Computed values

## amorphous InGaZnO_x (In/Ga/Zn molar ratio 3/1/1), In atom (bonded to 5 O; to 6 O without the defect; 2.56 Å from the defect) at an O vacancy with one H 2.7 Å away (charge -1; as H on metal; the missing O was bonded to 4 In; the metals nearest to the vacant site are In at 1.9 Å, In at 2.3 Å, In at 2.6 Å, In at 2.7 Å and In at 2.8 Å)
LAK on r2SCAN geometries results
remark: such values missed their lab check, which had only other elements; a learned potential made the glass; it may ionize in a larger cell; metals trap two of the electrons, and in HSE06 such forms are almost never as stable as charge +1
indium-115 quadrupolar coupling C_Q: -270 MHz